Formula; Space group; Case; Functional; Result
MgBe2Se3; Cmc21, #36; temperature: 900, bands: hse06, carriers: electrons, doping: 19; AMSET without the carriers' screening of phonons (r²SCAN's bands fitted to HSE06's, with spin-orbit coupling); "μn at 900 K from AMSET 13 cm²/Vs; AMSET electron mobility along the second-best axis at 900 K 14 cm²/Vs; ratio of POP to total scattering rate for electrons in the pristine crystal at T = 900 K 95 %; polar optical phonon scattering rate of electrons in the pure crystal at 900 K 201.6 per ps; electron drift mobility μ computed using AMSET at a carrier density of 10¹⁹ cm⁻³ and 900 K 10 cm²/Vs; AMSET n-type conductivity at 900 K for n = 10¹⁹ cm⁻³ 17 S/cm"
BaMg2O3; Immm; temperature: 900, carriers: electrons, doping: 19; AMSET, without screening, in r²SCAN with spin-orbit coupling; "μn at 900 K from AMSET 4 cm²/Vs; AMSET-predicted Seebeck coefficient α at 900 K for 10¹⁹ cm⁻³ electron doping -370 μV/K; maximum n-type power factor at 900 K (AMSET) 2.6 μW/(cm K²)"
CaFe2O4-type SrY2O4; -; -; AMSET without the carriers' screening of phonons (r²SCAN's bands fitted to HSE06's, with spin-orbit coupling); "μn at 900 K from AMSET 3 cm²/Vs; maximum n-type power factor at 900 K (AMSET) 2.1 μW/(cm K²); AMSET-predicted Seebeck coefficient α at 900 K for 10¹⁹ cm⁻³ electron doping -392 μV/K; zT_max (n-type, 900 K, assumed κ_lat) 0.16; AMSET electron mobility along the second-best axis at 900 K 3 cm²/Vs; polar optical phonon scattering rate of electrons in the pure crystal at 900 K 761.0 per ps"
Sc2MoO6; P321; temperature: 900, bands: hse06, carriers: electrons, doping: 19; AMSET without the carriers' screening of phonons (r²SCAN's bands fitted to HSE06's, with spin-orbit coupling); "μn at 900 K from AMSET 1 cm²/Vs; AMSET electron mobility along the second-best axis at 900 K 1 cm²/Vs; ratio of POP to total scattering rate for electrons in the pristine crystal at T = 900 K 100 %; polar optical phonon scattering rate of electrons in the pure crystal at 900 K 742.9 per ps; electron drift mobility μ computed using AMSET at a carrier density of 10¹⁹ cm⁻³ and 900 K 1 cm²/Vs; AMSET n-type conductivity at 900 K for n = 10¹⁹ cm⁻³ 1 S/cm"